Calculated properties

[rev-vdW-DF2] SnGeS2 (space group Pmn21) (remark: doubtful: the k-points may have missed a band edge, or a crossing of bands): me* = 0.25 m0
[r2SCAN meta-GGA] Sr2CaF6 (space group Immm), at 15 GPa: me* = 0.55 m0
[r2SCAN+rVV10] CdH2O2 (space group P-3m1): me* = 0.33 m0
[GGA-PBEsol] KCr3O8 (space group C2/m), -1% uniaxial strain along [001] (remark: doubtful: the gap is so narrow that the bands may be inverted): me* = 1.04 m0